Within r2SCAN+rVV10, pyrrole adsorbed on bare W(110) (coverage 0.88 per nm², intact) is found to have an adsorption-induced deformation energy of the surface of 0.32 eV, an adsorbate contribution to the deformation energy of 3.11 eV, an adsorbate-slab interaction energy, excluding deformation energies of -6.17 eV and a non-local van der Waals contribution to the adsorption energy of -0.59 eV.
Within HSE06 on r2SCAN geometries, the 90° Shockley partial in aluminum antimonide (F-43m) (Burgers vector 1/6⟨112⟩, line along ⟨110⟩, glide plane (111), core structure: glide set, with the double-period reconstruction, dipole array with cores 21 Å apart) (remark: not checked against measurements) is found to have a total energy per unit length of dislocation line, E_core + E_el + E_SF, Al/Sb core average of 0.458 eV/Å.
Within HSE06 (relaxed in HSE06), Cl on O's site in amorphous Ga-Zn oxide (Ga:Zn = 1:2) (at an O site originally bonded to Ga at 1.89 Å, Zn at 1.96 Å, Zn at 2.01 Å, Zn at 2.02 Å) (remark: a learned potential made the glass; not checked against measurements; one site in one model; the ion has left its site, so it's more like an interstitial near a neutral vacancy; includes a lasting rearrangement of the glass) is found to have an E_c − ε(+/−) of -0.41 eV.
gaseous RuO2(OH)⁺ (singlet, cation of: hydroxodioxoruthenium) was studied in ωB97M-V//ωB97X-D3(BJ), where its singlet–triplet splitting ΔE_ST (triplet minus singlet, no ZPE) equals 0.19 eV.
Within scalar-relativistic Hartree-Fock, an isolated pair of neutral He and Na atoms (lowest electronic state found, relative to the separate atoms) (remark: not checked against measurements) is found to have an E_int at R = 1.2 Å of 4.474 eV, an E_int at R = 1.3 Å of 2.954 eV, an E_int at R = 1.4 Å of 1.986 eV, an E_int at R = 1.5 Å of 1.369 eV, an E_int at R = 1.6 Å of 0.975 eV and an E_int at R = 1.8 Å of 0.555 eV.
Within DFT (r2SCAN), gold (Fm-3m) (in tension along [111], other stresses relaxed) (remark: past the first instability in r2SCAN) is found to have a transverse strain along [1-10] at 18.8% tensile strain of -4.5 % and a transverse strain along [1-10] at 20% tensile strain of -4.7 %.
Within r2SCAN ΔSCF on r2SCAN+rVV10 geometries, a surface Mo atom (bonded to 10 Mo, and to N of the adsorbate; 0.1 Å above the adsorbate-free surface's top heavy atom; one of 2 alike) beside the adsorbed product of the step N2H4 → NHNH2* + H* (N2H4 dissociates at a bond to H) on bare Mo(110) (coverage 0.89 per nm²) (remark: the product may have lower forms) is found to have a Mo 3d5/2 core-electron binding energy (CEBE) from E_F on a scale anchored to one measured line of 227.77 eV, a Mo 3d5/2 CLS relative to the substrate component of -0.12 eV, an initial-state part of BE(Mo 3d5/2) − BE(substrate Mo 3d5/2) of -0.03 eV and a final-state contribution to the Mo 3d5/2 core-level shift relative to the substrate peak of -0.09 eV.
Within PBEsol ΔSCF on r2SCAN+rVV10 geometries, a C atom (bonded to 2 H and 2 C, and to Ru of the surface) of intact adsorbed 3-hexyne on clean Ru(0001) surface (coverage 0.99 per nm²) (remark: its lab check passed, but had no case like this) is found to have a C 1s core-electron binding energy (CEBE) from E_F on a scale anchored to one measured line of 284.83 eV.
gaseous MoBr(CO)3⁺ (triplet, cation of: bromotricarbonylmolybdenum) was studied in PBE0-D3(BJ)//ωB97X-D3(BJ), where its electronic energy difference E(quintet) − E(triplet) equals 0.45 eV.
Within r2SCAN (VASP), interstitial Ag at the coherent twin boundary on (111) in Si (Fd-3m) (charge +1, relative to its lowest site in the bulk) (remark: not checked against measurements) is found to have a site energy at 0.0 Å from the fault center with 6 Si neighbors of -0.217 eV, a site energy at 2.8 Å from the fault center with 4 Si neighbors of -0.018 eV and a site energy at 3.5 Å from the fault center with 4 Si neighbors of -0.018 eV.
A vacancy of O next to a vacancy of O in InGaZnO4 (P2/m) (with its cations ordered, on the O site with 3 In + 1 Zn neighbours at a mean 2.12 Å and the O site with 3 In + 1 Zn neighbours at a mean 2.12 Å, net spin 1 μB at charge +1 and 0 μB at charge 0, in a metastable form at charge 0) was studied in HISS (remark: one charge is never the lowest (negative U); such values missed their lab check), where its spectral width of the emission at T = 0 K (h⁺ capture, initial q = 0) equals 0.41 eV.
Ni3Sb (Pmmn) ((111) top surface, current in that plane and perpendicular to [10-1], single crystal with fully diffuse surfaces, with the a axis shorter than b) was studied in r2SCAN + a Boltzmann size-effect model (remark: not checked against measurements; its bulk resistivity comes from a calculation that missed its lab check), where its ρ_film (5 nm, 295 K) equals 24.1 μΩ-cm, its ρ_film (10 nm, 295 K) equals 19.0 μΩ-cm and its ρ_film (20 nm, 295 K) equals 16.3 μΩ-cm.
Bi-doped Ge (Fd-3m, 8.1×10²⁰ cm⁻³, 1.85 at.% substitutional Bi) (periodic array of neutral dopants, at the undoped r2SCAN lattice, no spin-orbit coupling, conduction band edge taken at L) was studied in LAK on r2SCAN geometries (remark: not checked against measurements), where its Fermi-surface band velocity as a fraction of the undoped band's, corrected for folding by the dopant superlattice equals 0.97, its Bloch character of the unfolded band at the Fermi energy equals 89 %, its bismuth admixture in the band at the Fermi energy equals 6.6 % and its pre-doping band weight on the replaced atom at E_F equals 1.9 %.
Within r2SCAN+rVV10, a full inhibitor layer of (dimethylamino)trimethylsilane (bound by SiMe3(NMe2) → SiC3H9* + C2H6N*) on bare a-HfO2 (1.19 nm² cell, 0.8 molecules per nm²) (remark: one more molecule would fit; one patch of a glass that a learned potential made; sensitive to the site) is found to have an average Si-O bond length to the surface of 1.68 Å, a mean Bader charge of the largest adsorbed fragment of a molecule of 0.85 e and a shift in the slab cell's dipole moment on inhibitor coverage, relative to the uninhibited surface (positive end towards vacuum counted as positive) of 0.61 e Å.
the isolated neutral Si–Mo diatomic system (lowest electronic state found, spin-unrestricted) was studied in scalar-relativistic Hartree-Fock (remark: unlike r2SCAN's), where its twice the total spin projection (2S_z) at 0.4 Å equals 2 and its twice the total spin projection (2S_z) at 1.2 Å equals 4.
the gas-phase ligand-exchange reaction MoO2Br2 + SiH2I2 → MoO2BrI + SiH2BrI was studied in transition-state theory with Eckart tunneling on ωB97M-V//ωB97X-D3(BJ) (remark: not checked against measurements), where its log10 P_rxn (per collision, T = 100 °C, high-pressure limit) equals -19.8, its log10 P_rxn (per collision, T = 200 °C, high-pressure limit) equals -16.9, its log10 P_rxn (per collision, T = 300 °C, high-pressure limit) equals -15.0 and its log10 P_rxn (per collision, T = 400 °C, high-pressure limit) equals -13.6.
Within RPBE on r2SCAN+rVV10 geometries, 1H-WS2 monolayer, free-standing, with one top-side S point vacancy and one Mo atom (remark: not checked against measurements; from below, a trap on the path costs more to leave; assumes that the spin changes freely) is found to have a through-layer migration barrier for an atom landing on the upper face, relative to its landing site of 5.00 eV and a through-sheet diffusion barrier from below, starting at the landing site of 2.61 eV.
The reaction Mo(CO)6 → MoC6O6(NH2)* (in which the surface's Si-N bond parts, with what it took from the surface in brackets) at a full inhibitor layer of butylamine (bound by BuNH2 → C4H11N*; 1.7 per nm²) on amorphous Si3N4 with 4.3 NH2 and 4.3 NH per nm² (1.16 nm² cell, gas at 10 Pa) was studied in transition-state theory on ωB97M-V//r2SCAN+rVV10 (remark: not checked against measurements; its edge-sharing tetrahedra may be unusually reactive; one patch of a glass that a learned potential made; the slab has a lower form; with estimated vibrations), where its common logarithm of the forward reaction rate coefficient (per second, from the adsorbed state) at 250 °C equals -2.5.
the reaction CpH* → (Cp)* + H* on Si-terminated TiSi(210) (axes b < c < a) was studied in rev-vdW-DF2 (remark: not checked against measurements), where its reaction energy for separately adsorbed reactants and products equals -0.67 eV.
gaseous BHBr2 (name: dibromoborane) was studied in ωB97M-V without VV10//ωB97X-D3(BJ), where its μ equals 0.38 D.
Within RPBE//r2SCAN+rVV10, the etch step *Al + *OH + HF(g) + H2O(g) → *Al-F + H2O(g) + H2O(g) (HF turning OH into H2O, with H2O as the proton's relay) on AlN(0001), with OH on three in four of the top Al atoms and H2O on the rest (1.00 nm² cell) (remark: not checked against measurements; the polar slab has an unscreened field; the surface is metastable, as it has a lower form) is found to have a pre-reaction coadsorption energy of the two molecules (negative values indicate binding) of -0.43 eV and an E(separated products) − E(separated reactants) at the best site found of -0.62 eV.
Ce-doped m-Hf0.5Zr0.5O2 (P21/c), 6.25 cat% Ce (stress-free, one quasi-random Hf15Zr15Ce2O64 cell) was studied in DFT (LDA) (remark: not checked against measurements), where its average high-frequency dielectric constant ε_∞ equals 5.29.
tricarbonyl(1,3-cyclohexadiene)ruthenium adsorbed on hydroxylated monoclinic ZrO2(-111), with 4.5 bridging OH per nm² (coverage 0.75 per nm², intact) was studied in r2SCAN+rVV10 (remark: not checked against measurements), where its E_ad (negative values indicate attraction to the surface) equals -0.87 eV.
Tl-doped Ge (Fd-3m, 6.8×10²⁰ cm⁻³, 1.56 at.% substitutional Tl) (periodic array of neutral dopants, at the undoped r2SCAN lattice, no spin-orbit coupling, conduction band edge taken at L) was studied in TASK on r2SCAN geometries (remark: not checked against measurements), where its Fermi level position below the valence band maximum equals 0.336 eV and its CBM position above E_F equals 1.000 eV.